DFT results

## Ta5TiC4 (space group C2/m)
DFT (r2SCAN) results
calculated VBM–CBM gap: 0.00 eV

## Tb7NiI12 (space group R-3)
Meep, on r²SCAN with the gap of HSE06 results
extinction ratio of the wire-grid polariser at a wavelength of 248 nm: 22.3 dB
248 nm transmittance as a wire-grid polarizer: 50 %

## TaFe2 (space group P63/mmc)
DFT (r2SCAN) results
theoretical density: 12.04 g cm⁻³
E_compound − E_competing phases: -9 meV atom⁻¹
cohesive energy: 5.83 eV atom⁻¹
density of states at the Fermi energy: 0.85 per eV per atom

## Zn2CdMg2S5 (space group I-4m2)
strained cells' levels (r²SCAN, without spin-orbit coupling) results
electron deformation potential: 4.2 eV